Calculated properties

Calculations on Fm-3m Au(100) on Imma SiB3(100), fit 4 with r2SCAN+rVV10 with HSE06 band edges (remark: this method failed a lab check: a barrier's change between two metals on one substrate) yield an electron barrier of 0.893 eV and a hole barrier of 1.30 eV. Calculations on Fd-3m HfW2(110) on Pnma LaGaO3(001) with r2SCAN+rVV10 with HSE06 band edges (remark: this method failed a lab check: a barrier's change between two metals on one substrate) yield an electron barrier of 1.67 eV and a hole barrier of 3.84 eV. With r2SCAN+rVV10 with HSE06 band edges, we obtain for monolayer arsenene on HfN(100) (remark: the sheet didn't stay whole; this method failed a lab check: a barrier's change between two contacts, against spectra) an electron barrier of 0.450 eV and a hole barrier of 1.66 eV. With r2SCAN+rVV10 with HSE06 band edges, we obtain for hexagonal YGa2(10-11) on hexagonal K3Bi(0001), lattice match 2 (remark: this method failed a lab check: a barrier's change between two metals on one substrate) an electron barrier of -0.139 eV. With r2SCAN+rVV10 with HSE06 band edges, we obtain for hexagonal Mg(0001) on cubic LiBr(100) (remark: this method failed a lab check: a barrier's change between two metals on one substrate) an electron barrier of 2.74 eV and a hole barrier of 3.39 eV. Calculations on fcc Au(110) on antifluorite K2Te(110), lattice match 2 with r2SCAN+rVV10 with HSE06 band edges (remark: this method failed a lab check: a barrier's change between two metals on one substrate) yield an electron barrier of 1.24 eV and a hole barrier of 1.54 eV. With r2SCAN+rVV10 with HSE06 band edges, we obtain for marcasite-type CuSe2(101) on zinc-blende AlSb(100) (remark: this method failed a lab check: a barrier's change between two metals on one substrate) an electron barrier of 1.25 eV and a hole barrier of 0.307 eV. With r2SCAN+rVV10 with HSE06 band edges, we obtain for cubic ScPt3(110) on fluorite CaF2(110) (remark: this method failed a lab check: a barrier's change between two metals on one substrate) an electron barrier of 2.72 eV and a hole barrier of 6.77 eV.